When an excess Ge atom dissolved in porous OSG (SiCOH) at two methyl groups per three Si (0 charge state, average over supercells) is calculated with DD-PBE0 on r2SCAN geometries (remark: not checked against measurements; the glass is a bond-switching model), the energy barrier to migrate 10 Å from the most stable site is 3.21 eV.
We ran PBEsol on r2SCAN geometries on an Ni atom dissolved interstitially in amorphous MgSiO3 (+1 charge state, average over supercells) (remark: not checked against measurements; a learned potential made the glass) and found that its energy barrier to migrate 10 Å from the most stable site is 1.85 eV.
When an Mo atom dissolved interstitially in amorphous Al3O3N (+2 charge state, average over supercells) is calculated with r2SCAN+rVV10 on r2SCAN geometries (remark: not checked against measurements; a learned potential made the glass; a lower path may be missing), the energy barrier to migrate 10 Å from the most stable site is 3.56 eV.
When an Ti atom dissolved interstitially in amorphous Al2O3 (0 charge state, average over supercells) is calculated with DFT-r2SCAN (remark: not checked against measurements; a learned potential made the glass; charge or spin leaves the guest in some cells; a lower path may be missing), the energy barrier to migrate 10 Å from the most stable site is 2.95 eV.
We ran DD-PBE0 on r2SCAN geometries on an Ru atom dissolved interstitially in amorphous ZrSiO4 (+1 charge state, average over supercells) (remark: not checked against measurements; a learned potential made the glass; an electronic state is unsure) and found that its energy barrier to migrate 10 Å from the most stable site is 1.73 eV.
We ran PBEsol on r2SCAN geometries on an interstitial Au in fluorinated silica glass (SiOF) containing 7% F (0 charge state, average over supercells) (remark: not checked against measurements; the glass is a bond-switching model) and found that its energy barrier to migrate 10 Å from the most stable site is 0.55 eV.
When an extra Zn atom in hydrogenated amorphous silicon, with 10% H (charge 0, mean over cells) is calculated with r2SCAN+rVV10 on r2SCAN geometries (remark: not checked against measurements; a learned potential made the glass; a saddle is unconfirmed; a lower path may be missing; may be too low, as a lower state was found), the energy barrier to migrate 10 Å from the most stable site is 1.90 eV.
When an extra Co atom in amorphous Ge2As3Se5 (charge 0, mean over cells) is calculated with PBEsol on r2SCAN geometries (remark: not checked against measurements; a learned potential made the glass; an electronic state is unsure; the guest binds to a flaw of the glass in some cells; charge or spin leaves the guest in some cells; a lower path may be missing), the energy barrier to migrate 10 Å from the most stable site is 1.52 eV.
We ran PBEsol on r2SCAN geometries on an Ta atom dissolved interstitially in amorphous InGaZnO4 (+5 charge state, average over supercells) (remark: not checked against measurements; a learned potential made the glass; a saddle is unconfirmed; a lower path may be missing) and found that its energy barrier to migrate 10 Å from the most stable site is 5.62 eV.
We ran r2SCAN+rVV10 on r2SCAN geometries on an Ir atom dissolved interstitially in amorphous LaAlO3 (+1 charge state, average over supercells) (remark: not checked against measurements; a learned potential made the glass; an electronic state is unsure; a saddle is unconfirmed) and found that its energy barrier to migrate 10 Å from the most stable site is 3.22 eV.
We ran HSE06 on r2SCAN geometries on an Mo atom dissolved interstitially in amorphous MgAl2O4 (0 charge state, average over supercells) (remark: not checked against measurements; a learned potential made the glass; charge or spin leaves the guest in some cells; an electronic state is unsure; a lower path may be missing) and found that its energy barrier to migrate 10 Å from the most stable site is 3.50 eV.
When an extra Mn atom in OSG (SiCOH) with a methyl group on every Si (+1 charge state, average over supercells) is calculated with DFT-r2SCAN (remark: not checked against measurements; the glass is a bond-switching model), the energy barrier to migrate 10 Å from the most stable site is 1.04 eV.
When an extra Ag atom in amorphous HfSiO4 (charge +1, mean over cells) is calculated with DFT-r2SCAN (remark: not checked against measurements; a learned potential made the glass), the energy barrier to migrate 10 Å from the most stable site is 1.32 eV.
When one Ca interstitial in phosphorus-doped silica glass with one P per eight Si (0 charge state, average over supercells) is calculated with r2SCAN+rVV10 on r2SCAN geometries (remark: not checked against measurements; the glass is a bond-switching model; a saddle is unconfirmed; a lower path may be missing), the energy barrier to migrate 10 Å from the most stable site is 2.60 eV.
When the Ga interstitial defect in hydrogenated amorphous silicon nitride with excess Si (SiN:H, 13 at.% H) (+1 charge state, average over supercells) is calculated with DD-PBE0 on r2SCAN geometries (remark: not checked against measurements; the glass is a bond-switching model), the energy barrier to migrate 10 Å from the most stable site is 1.90 eV.
When an extra Ga atom in amorphous HfO2 (charge +3, mean over cells) is calculated with HSE06 on r2SCAN geometries (remark: not checked against measurements; a learned potential made the glass; may be too low, as a lower state was found; a lower path may be missing; a saddle is unconfirmed), the energy barrier to migrate 10 Å from the most stable site is 3.72 eV.
When an extra Sn atom in amorphous SiO2 with one OH group to six Si (charge 0, mean over cells) is calculated with DFT-r2SCAN (remark: not checked against measurements; the glass is a bond-switching model; a lower path may be missing), the energy barrier to migrate 10 Å from the most stable site is 2.60 eV.
When Mn dissolved interstitially in low-k organosilicate glass (SiCOH) with two CH3 groups for every three Si (0 charge state, average over supercells) is calculated with HSE06 on r2SCAN geometries (remark: not checked against measurements; the glass is a bond-switching model), the energy barrier to migrate 10 Å from the most stable site is 2.38 eV.
We ran PBEsol on r2SCAN geometries on H-free amorphous silicon oxycarbide (9% C) with one extra Ni atom (+1 charge state, average over supercells) (remark: not checked against measurements; the glass is a bond-switching model) and found that its energy barrier to migrate 10 Å from the most stable site is 1.17 eV.
When interstitial La in a-SiN:H with 20 at.% H (+1 charge state, average over supercells) is calculated with HSE06 on r2SCAN geometries (remark: not checked against measurements; the glass is a bond-switching model; a lower path may be missing; the guest binds to a flaw of the glass in some cells), the energy barrier to migrate 10 Å from the most stable site is 4.58 eV.
When an Pd atom dissolved interstitially in amorphous HfO2 (0 charge state, average over supercells) is calculated with DD-PBE0 on r2SCAN geometries (remark: not checked against measurements; a learned potential made the glass; may be too low, as a lower state was found), the energy barrier to migrate 10 Å from the most stable site is 2.38 eV.
When an Ru atom dissolved interstitially in amorphous Sc2O3 (0 charge state, average over supercells) is calculated with r2SCAN+rVV10 on r2SCAN geometries (remark: not checked against measurements; a learned potential made the glass), the energy barrier to migrate 10 Å from the most stable site is 2.31 eV.
We ran PBEsol on r2SCAN geometries on an La atom dissolved interstitially in amorphous CaMgSi2O6 (+3 charge state, average over supercells) (remark: not checked against measurements; a learned potential made the glass; a lower path may be missing) and found that its energy barrier to migrate 10 Å from the most stable site is 3.63 eV.
When a-SiOₓ with x = 1.5 and one extra Y atom (+1 charge state, average over supercells) is calculated with PBEsol on r2SCAN geometries (remark: not checked against measurements; the glass is a bond-switching model; charge or spin leaves the guest in some cells; a lower path may be missing; the glass settles at the lowest site, which raises the barrier), the energy barrier to migrate 10 Å from the most stable site is 2.03 eV.